* CaCrTi(PO$_{4}$)$_{3}$ [R3c]: r2SCAN+U highest magnetic moment on any atom 2.39 Bohr magnetons, magnetization 0.00 T, magnetic energy difference ΔE = E$_{other}$ − E$_{FM}$ (lowest-energy other order) -2 meV per magnetic atom
* TiNb2 [I4/mmm]: r2SCAN calculated density 7.31 g/cm^3, energy of cohesion 5.79 eV atom⁻¹, DOS at the Fermi level 1.883 per eV per atom
* Pb$_{2}$Te$_{7}$O$_{16}$ [P3]: HSE06 volume 20.4 Å³ per atom
* SrCa$_{6}$Pd$_{3}$O$_{12}$ (strontium calcium palladium oxide) [P2/c]: r2SCAN calculated density 4.92 g/cm^3, signed distance to the hull of all other phases (positive above) 26 meV per atom, energy of cohesion 5.03 eV atom⁻¹
* K$_{3}$C$_{4}$S [P$\bar{3}$m1]: r2SCAN+rVV10, from the optical spectrum free-carrier plasma frequency ω$_{p}$ 2.51 eV
* Zn$_{3}$Mn$_{5}$O$_{8}$ (zinc manganese oxide) [P$\bar{4}$]: r2SCAN+U modulus of rigidity 30 GPa, elastic modulus (E) 84 GPa
* CuMgHg$_{2}$GaTe$_{5}$ [C222$_{1}$], (051) surface plane: r2SCAN+rVV10 surface energy 0.39 J/m^2
* LaAgRu$_{4}$O$_{12}$ (lanthanum silver ruthenium oxide) [C2/m]: r2SCAN volume 13.0 Å³ per atom
* half-Heusler TiNiSb: LDA modulus of rigidity 68 GPa, elastic modulus (E) 177 GPa
* HfTi$_{2}$O (hafnium titanium oxide) [Cmmm], (100) surface plane: r2SCAN surface energy 2.01 J/m^2
* Cu2MnTi2O8 [C2/m]: r2SCAN+U modulus of rigidity 66 GPa, elastic modulus (E) 173 GPa
* ZnBe$_{4}$Te$_{5}$ (zinc beryllium telluride) [R3m]: HSE06 theoretical bandgap energy 2.45 eV
* LiTlTe2 [I-42d], temperature: 300: r2SCAN κ$_{L}$ along c at 300 K (r2SCAN-BTE) 2.36 W m-1 K-1
* HfZr [P-6m2], (0001) surface: r2SCAN surface energy 1.87 J/m^2
* SrCuPF [P4/mmm]: r2SCAN+rVV10 minimum plasma frequency over polarization directions 0.05 eV, intermediate-to-maximum principal plasma frequency ratio 1, integrated solar absorptance A$_{sol}$ of an optically flat surface 65 %, visible light transmittance of a film 10 nm thick 72 %, plasmonic quality factor −ε$_{1}$/ε$_{2}$ at 1064 nm 0.00, reflectance R at λ = 1064 nm 28 %
* rock-salt GeSe, (111) surface plane: r2SCAN (remark: perhaps lowered by a distortion) surface energy 0.19 J/m^2
* CaCuPt$_{2}$O$_{6}$ (calcium copper platinum oxide) [Immm]: r2SCAN+U calculated density 8.81 g/cm^3, signed distance to the hull of all other phases (positive above) 20 meV per atom
* Dy$_{2}$O$_{3}$ (dysprosium oxide) [P$\bar{3}$m1], temperature: 300: r2SCAN κ$_{L}$ along c at 300 K (r2SCAN-BTE) 5.63 W m-1 K-1
* YTa2O5N [Pna21]: r2SCAN theoretical direct gap E$_{g}$^dir 3.65 eV
* BeGa2GeN4 [P-42m]: HSE06 theoretical direct gap E$_{g}$^dir 3.81 eV
* Cs$_{3}$Rb$_{6}$Tl$_{3}$Re$_{12}$Te$_{29}$Se [R3]: Boltzmann equation in r2SCAN+rVV10 wave-like tunneling fraction of the lattice thermal conductivity at 300 K from r2SCAN with van der Waals corrections 58 %, lowest directional κ$_{L}$ at 300 K (r2SCAN, phonon BTE) 0.18 W m-1 K-1, r2SCAN+vdW average phonon linewidth-to-frequency ratio at 300 K 4.4 %
* tetragonal perovskite BaTiO$_{3}$: r2SCAN+rVV10 calculated density 6.05 g/cm^3, signed distance to the hull of all other phases (positive above) -47 meV per atom, energy of cohesion 6.63 eV atom⁻¹ [lab value: density 6.02 g/cm³ (300 K)]
* ScTaCo2Bi2 [I-42d]: r2SCAN modulus of rigidity 71 GPa, elastic modulus (E) 180 GPa
* Na$_{2}$AuP (sodium gold phosphide) [P6$_{3}$/mmc]: HSE06 theoretical bandgap energy 0.00 eV